DFT results

Cd in an interstitial position (Cdᵢ) in titanium aluminum nitride Ti₂AlN [P6₃/mmc, No. 194] was studied in RPBE on r2SCAN geometries (remark: not checked against measurements; it pushes an atom of Al off its site), where its solution energy (against bulk Cd) equals 3.05 eV. Within PBEsol on r2SCAN geometries, an extra La atom in amorphous Pd80Si20 (relaxed from the largest voids, mean over sites) (remark: not checked against measurements; a learned potential made the glass) is found to have a solution energy (against bulk La) of -1.80 eV.